{"formula": "1T-RhTe2", "sg": "P-3m1", "xc": "r²SCAN+rVV10", "mean αL (100 K) [ppm/K]": 10.4, "mean αL (200 K) [ppm/K]": 12.3, "mean αL (300 K) [ppm/K]": 12.8, "mean αL (400 K) [ppm/K]": 13.0, "mean αL (500 K) [ppm/K]": 13.1, "mean αL (700 K) [ppm/K]": 13.3}
{"formula": "tetragonal indium gallium arsenide In2GaAs3", "sg": "I-4m2", "xc": "r²SCAN+rVV10", "average second-order on-site IFC of In atoms [N/m]": 140, "average second-order on-site IFC of Ga atoms [N/m]": 129, "average second-order on-site IFC of As atoms [N/m]": 160}
{"formula": "tetragonal magnesium nickel oxide MgNiO2", "sg": "I41/amd", "case": "evaluated at temperature T = 600 K", "xc": "r²SCAN+U", "frequency below which phonons contribute 50% of κL in 100 nm grains [cm^-1]": 131, "frequency below which phonons contribute 90% of κL in 100 nm grains [cm^-1]": 370}
{"formula": "monoclinic Sc2Zr3Fe2 intermetallic", "sg": "C2/m", "xc": "DFT (r2SCAN)", "volume [A^3/atom]": 20}
{"formula": "orthorhombic indium gallium fluoride In3GaF6", "sg": "Fmmm", "xc": "hybrid DFT (HSE06)", "ion-clamped dielectric constant": 4.36, "refractive index n": 2.09, "birefringence magnitude": 0.478, "normal-incidence reflectance below the band gap": 0.124, "electronic contribution to the polarizability [Å³ per formula unit]": 22.4}
{"formula": "Rb2NaMnO4", "sg": "P21/m", "xc": "r²SCAN+U", "rms displacement u_rms of Mn along [100] at T = 298 K [Å]": 0.112, "u_rms(Mn) along b at 298 K [Å]": 0.103, "rms thermal displacement of Mn atoms parallel to c at 298 K [Å]": 0.088, "rms displacement u_rms of O along [100] at T = 298 K [Å]": 0.157, "u_rms(O) along b at 298 K [Å]": 0.145, "rms thermal displacement of O atoms parallel to c at 298 K [Å]": 0.131}
{"formula": "witherite (BaCO3)", "xc": "DFT (r2SCAN)", "average vibrational frequency of the barium atoms [cm^-1]": 102, "average vibrational frequency of the carbon atoms [cm^-1]": 996, "average vibrational frequency of the oxygen atoms [cm^-1]": 475}
{"formula": "CsNa3Li12Ge4O16", "sg": "I4/m", "case": "holes", "xc": "HSE06+SOC", "600 K Seebeck coefficient when doped to 1e+18 carriers per cubic centimeter [μV K⁻¹]": 760, "600 K Seebeck coefficient when doped to 1e+19 carriers per cubic centimeter [μV K⁻¹]": 561, "600 K Seebeck coefficient when doped to 1e+20 carriers per cubic centimeter [μV K⁻¹]": 363, "600 K Seebeck coefficient when doped to 1e+21 carriers per cubic centimeter [μV K⁻¹]": 170}
{"formula": "orthorhombic CsAgCl2", "xc": "r²SCAN+rVV10", "one-dimensional rms displacement of Cs atoms at 298 K [Å]": 0.162, "one-dimensional rms displacement of Ag atoms at 298 K [Å]": 0.182, "one-dimensional rms displacement of Cl atoms at 298 K [Å]": 0.161}
{"formula": "orthorhombic SrGeOS2", "sg": "P212121", "xc": "DFT (r2SCAN)", "phonon free energy Fph(50 K) [meV per atom]": 47, "phonon free energy Fph(100 K) [meV per atom]": 44, "phonon free energy Fph(200 K) [meV per atom]": 27, "phonon free energy Fph(298 K) [meV per atom]": 1, "phonon free energy Fph(600 K) [meV per atom]": -117, "phonon free energy Fph(1000 K) [meV per atom]": -331}
{"formula": "InWO4", "sg": "P21/c", "xc": "hybrid DFT (HSE06)", "ion-clamped dielectric constant": 6.83, "refractive index n": 2.61, "birefringence magnitude": 0.439, "normal-incidence reflectance below the band gap": 0.199, "electronic contribution to the polarizability [Å³ per formula unit]": 11.5}
{"formula": "tetragonal BaGe2P2", "sg": "P42mc", "case": "evaluated at temperature T = 300 K", "xc": "DFT (r2SCAN)", "phonon frequency below which 50% of the heat is carried [cm^-1]": 30, "phonon frequency below which 90% of the heat is carried [cm^-1]": 84}
{"formula": "hexagonal UPtGa intermetallic", "sg": "P-62m", "xc": "DFT (r2SCAN)", "phonon free energy Fph(50 K) [meV per atom]": 20, "phonon free energy Fph(100 K) [meV per atom]": 13, "phonon free energy Fph(200 K) [meV per atom]": -13, "phonon free energy Fph(298 K) [meV per atom]": -52, "phonon free energy Fph(600 K) [meV per atom]": -215, "phonon free energy Fph(1000 K) [meV per atom]": -491}
{"formula": "rhombohedral Pb5I2F8", "sg": "R3m", "case": "electron transport", "xc": "r²SCAN+SOC", "300 K Seebeck coefficient when doped to 1e+18 carriers per cubic centimeter [μV K⁻¹]": -628, "300 K Seebeck coefficient when doped to 1e+19 carriers per cubic centimeter [μV K⁻¹]": -430, "300 K Seebeck coefficient when doped to 1e+20 carriers per cubic centimeter [μV K⁻¹]": -232, "300 K Seebeck coefficient when doped to 1e+21 carriers per cubic centimeter [μV K⁻¹]": -43}
{"formula": "BaSr3Sb2O", "sg": "I4mm", "xc": "r²SCAN+rVV10", "gravimetric heat capacity at constant volume (298 K) [kJ/(kg K)]": 0.254}
{"formula": "monoclinic aluminum tantalum oxide AlTaO4", "sg": "C2/m", "case": "evaluated at temperature T = 600 K", "xc": "DFT (r2SCAN)", "lattice heat conductivity [W/(m K)]": 8.0, "κ_lat without phonon-isotope scattering [W/(m K)]": 8.0, "lattice thermal conductivity κL for 100 nm grains [W/(m K)]": 5.0, "phonon thermal diffusivity [mm²/s]": 2.5, "ρc_v [MJ/(m³ K)]": 3.17, "heat-capacity-weighted relative anharmonic linewidth (% of phonon frequency)": 3.2}